DFT results

* melt-quenched amorphous InGaZnO4 (quench rate 270 K/ps), Ga atom (bonded to 4 O; to 5 O without the defect; 2.32 Å from the defect) at an O vacancy (charge +2; the missing O was bonded to 3 In and 1 Ga; nearest metals In at 2.2 Å, In at 2.3 Å, Ga at 2.3 Å, In at 2.7 Å and In at 3.4 Å): LAK on r2SCAN geometries (remark: such values missed their lab check; a learned potential made the glass; the structure isn't a minimum in HSE06) quadrupole coupling C_Q of ⁷¹Ga 23.3 MHz
* amorphous Ga2O3, Ga atom (bonded to 6 O; 2.50 Å from the defect) at interstitial H (charge +1; as a hydroxyl; nearest metals Ga at 2.4 Å, Ga at 2.5 Å, Ga at 2.6 Å, Ga at 2.6 Å and Ga at 2.7 Å): HSE06 on r2SCAN geometries (remark: such values missed their lab check; a learned potential made the glass) quadrupole coupling C_Q of ⁷¹Ga 9.2 MHz
* In-Ga-Zn oxide (amorphous, 1:2:1 metal atomic ratio), Ga atom (bonded to 4 O; 3.42 Å from the defect) at interstitial H (charge -1; as a hydroxyl; nearest metals Zn at 2.4 Å, Ga at 2.5 Å, Zn at 2.6 Å, Ga at 2.7 Å and Zn at 2.7 Å): HSE06 on r2SCAN geometries (remark: such values missed their lab check; a learned potential made the glass; it may ionize in a larger cell; metals trap two of the electrons, and in HSE06 such forms are almost never as stable as charge +1) quadrupole coupling C_Q of ⁷¹Ga 8.4 MHz
* amorphous InGaO_x (In/Ga = 3/1), Ga atom (bonded to 4 O; 3.39 Å from the defect) at an O vacancy holding one H (charge +1; as H on metal; the missing O was bonded to 3 In and 1 Ga; nearest metals Ga at 1.7 Å, In at 2.2 Å, In at 2.5 Å, Ga at 3.3 Å and In at 3.4 Å): HSE06 on r2SCAN geometries (remark: such values missed their lab check; a learned potential made the glass) quadrupole coupling C_Q of ⁷¹Ga 21.5 MHz